Computed values

Formula & Symmetry & Case & Method & Remark & Result & measured \\
\hline
H₃CO–Si–O–Si–Br surface dimer under +1.5% strain & - & - & r²SCAN ΔSCF with a full core hole & - & O 1s CLS -0.51 eV; ΔEB(Si 2p) of the right atom 1.62 eV & - \\
orthorhombic Sr₃Pd₂As₂(001) slab & Immm & - & DFT-r2SCAN & - & surface energy σ 0.42 J/m² & - \\
CdZnS2 & I-42d & (110) surface & band alignment in G0W0 (on r²SCAN's bands) & - & ionization energy (G0W0) 7.26 eV & - \\
scheelite-type CaZnF₄ & - & - & DFT-r2SCAN & - & calculated energy band gap 6.05 eV & - \\
monoclinic Ca₂SmNi₂ & C2/m & - & DFT-PBEsol & - & ΔEf -0.18 eV per atom & - \\
cubic GaI & Fm-3m & - & r²SCAN+rVV10 & - & volume per atom 34.4 Å³/atom & - \\
GaAs, doped with 10^18.5 cm⁻³ Be, grown at 600 °C with anion share 0.5 & - & - & HSE (33% exact exchange) defect energies with PBEsol corrections in mass action & an upper limit & log10 of the compensating charge density in e/cm³ 12 & - \\
GaSe:Cd (N_Cd = 10^16.6 cm⁻³, T_growth = 700 °C, anion share = 0.9) & - & - & HSE06 defect and phase energies in mass-action equilibrium & - & base-10 logarithm of the equilibrium solubility in cm⁻³ 16.67; supersaturation expressed as a chemical potential difference -0.0244 eV & - \\
tetragonal ZrNi₂Si₂(103) slab & I4/mmm & - & DFT-r2SCAN & - & ΔE_ads of undissociated H₂ at the r²SCAN level -0.43 eV & - \\
GaAs:Zn (N_Zn = 10^19.9 cm⁻³, T_growth = 1000 °C, anion share = 0.65) & - & - & HSE (33% exact exchange) defect energies in mass action & - & log₁₀(p/cm⁻³) 19.90; base-10 logarithm of the equilibrium solubility in cm⁻³ 20.32; supersaturation expressed as a chemical potential difference -0.236 eV & - \\
tetragonal NaLa & P4/nmm & - & DFT-r2SCAN & - & equilibrium crystal shape (ECS) elongation 1; ECS flatness 2.45; Wulff area ratio A_{hkl}/A_total for the dominant form 53 %; weighted surface energy γ̄ (Wulff shape) 0.33 J/m²; sphericity of the Wulff shape 0.79; proportion of the equilibrium crystal habit covered by {0001} faces 53 % & - \\
tetragonal LiRhIrSi₂ & P4/nmm & - & DFT-r2SCAN & - & ΔEf -0.72 eV per atom & - \\
spinel HgAl₂S₄ & - & - & r²SCAN, with faces that PET-OMat relaxed and DFT didn't & - & nanoparticle formation energy at a size of 5 nm, from slabs relaxed only with a machine-learned interatomic potential -0.911 eV per atom & - \\
La4Bi & I4/m & (310) surface & r²SCAN+rVV10 & - & surface energy σ 0.82 J/m² & - \\
chalcopyrite CuGaSe2 & I-42d & - & HSE06+D3 & - & ΔEf -0.59 eV per atom & formation enthalpy = -316.6 kJ/mol \\
cubic LiAcTe₂(210) slab & Fm-3m & - & r²SCAN+rVV10 & perhaps lowered by a distortion & surface energy σ 0.37 J/m² & - \\
YPtAs & P63/mmc & (0001) surface & learned potential, on a structure that it relaxed and DFT didn't & - & H adsorption energy from a machine-learned potential (structure relaxed with the same potential) -0.86 eV & - \\
Si: silicon with 1 B and 1 C added, in charge state +1, structure 92ebfd & - & - & our DFT code (PBEsol) & - & net change in energy since the start -2.09 eV & - \\
rhombohedral TlBiO₃ & R3c & - & DFT-r2SCAN & - & ΔEf -1.00 eV per atom & - \\
LiBaP & P-6m2 & - & DFT-r2SCAN & - & magnetic moment 0.00 μ_B/atom & - \\
Ho2Pt & Pnma & - & DFT-r2SCAN & - & ρ 11.94 g/cm3; energy relative to competing phases -25 meV per atom; N(EF) 0.88 per eV per atom & - \\
trigonal TlV₆S₈ & P-3 & - & DFT-r2SCAN & - & volume per atom 17.6 Å³/atom & - \\
AlGaP2 on Si at +0% strain, anion first & - & - & DFT-PBEsol & - & magnitude of the lattice strain in the barrier layer 0.367 % & - \\
rhombohedral ordered Rb₀.₅Li₀.₅ScO₂ & R-3m & - & DFT-r2SCAN & - & magnetic moment 0.00 μ_B/atom & - \\
Li2GeF6 & P-31m & - & r²SCAN+rVV10 & - & calculated energy band gap 7.42 eV & - \\
tetragonal CsIr₂Sb₂ & I4/mmm & - & r²SCAN+rVV10 & - & calculated energy band gap 0.00 eV & - \\
tetragonal BaIr₂Sn₂(001) slab & I4/mmm & another cut & DFT-PBE & - & surface energy σ 0.67 J/m² & - \\
monoclinic BaGaO(BO₃) & C2/c & - & DFT-r2SCAN & - & magnetic moment 0.00 μ_B/atom & - \\
monoclinic Pd₂TlPb₄Bi & Cc & - & r²SCAN+rVV10 & - & volume per atom 25.7 Å³/atom & - \\
InP containing 1×10¹⁵ cadmium atoms per cm³ and subjected to −0.6% strain & - & - & VASP (r²SCAN) & the next with an even envelope & separation from the next energy level 18.3 meV & - \\
Y3Ni7B2 & R-3m & (0001) surface & PET-MAD (on structures that it relaxed, not DFT) & - & MLIP activation barrier Ea for N₂ dissociation from the gas phase at MLIP-optimized geometries 0.00 eV; dissociation barrier of adsorbed N₂ (MLIP, on MLIP-relaxed structures) 1.22 eV & - \\
tetragonal LuRu₄B₄ & I4₁/acd & - & DFT-r2SCAN & - & ΔEf -0.52 eV per atom & - \\